DFT results

r2SCAN gives Ni1 Ti2 V2(105) (I4/mmm, tetragonal) (no spin) a surface energy γ of 2.33 J/m2.
r2SCAN gives the (010) surface of MgPd2 (Pnma) a surface energy γ of 1.44 J/m2.
r2SCAN predicts that AlB2-type YB2(21-31) has a surface energy γ of 1.98 J/m2.
As measured, Se1 Zn1 (F-43m) has a surface energy of 0.6 J/m² ((110) face, fracture energy, fracture experiments). r2SCAN predicts that Se1 Zn1(21-30) (P63mc, hexagonal) has a surface energy γ of 0.48 J/m2.
r2SCAN predicts that Na2 O4 Pt1 Zn1(10-1) (P2/c, monoclinic) has a surface energy γ of 1.06 J/m2.
r2SCAN predicts that Al2 Co1(211) (Fd-3m, cubic) (no spin) has a surface energy γ of 2.04 J/m2.
r2SCAN predicts that S1 Si1(210) (Pnma, orthorhombic) has a surface energy γ of 0.04 J/m2.
In the lab, Al1 H1 O2 (boehmite, Cmcm) shows a mean surface energy of 0.5 J/m². r2SCAN gives Al1 H1 O2(010) (Pmn21, orthorhombic) a surface energy γ of 0.64 J/m2.
r2SCAN gives Cu1 Sn2 Zr1(102) (P4/nmm, tetragonal) a surface energy γ of 1.19 J/m2.
r²SCAN+rVV10 gives the (14-50) surface of Bi6TeO12 (R-3) a surface energy γ of 0.49 J/m2.
r2SCAN predicts that the (10-11) surface of Sr6CaSn(BO3)6 (R-3) has a surface energy γ of 1.05 J/m2.
r2SCAN predicts that Nb1 Pd2(110) (Immm, orthorhombic) has a surface energy γ of 1.96 J/m2.
r2SCAN predicts that Ba5 Ga6 O14(101) (Cmc21, orthorhombic) has a surface energy γ of 0.84 J/m2.
r²SCAN+rVV10 predicts that Ag2 Hg1 Se2 Sn1 Te2(100) (C2, monoclinic) has a surface energy γ of 0.30 J/m2.
r2SCAN predicts that Ge6 Pt4 Y3(014) (P21/m, monoclinic) has a surface energy γ of 1.10 J/m2.
r2SCAN predicts that C3 Cr2 Nb2(001) (Cmcm, orthorhombic) has a surface energy γ of 2.02 J/m2.
r2SCAN predicts that the (010) surface plane of black phosphorus (P) (Cmce, orthorhombic) has a surface energy γ of 0.07 J/m2.
r2SCAN predicts that Al1 Hf4 P1(201) (P4/mcc, tetragonal) has a surface energy γ of 2.21 J/m2.
r2SCAN gives the (100) surface of Mn17Fe12 (I-43m) a surface energy γ of 1.98 J/m2.
r2SCAN gives the (010) surface of SrIrAs2 (Cmcm) a surface energy γ of 0.67 J/m2.
r²SCAN+rVV10 predicts that As1 Sb1 Se3(010) (P21/c, monoclinic) has a surface energy γ of 0.19 J/m2.
r2SCAN gives the (10-10) surface of Hf5Sn3B (P63/mcm) a surface energy γ of 1.42 J/m2.
r2SCAN predicts that O1 Sc4 Zr1(100) (C2/c, monoclinic) has a surface energy γ of 1.36 J/m2.
r2SCAN predicts that the (100) surface of Li3Pb (Fm-3m) has a surface energy γ of 0.72 J/m2.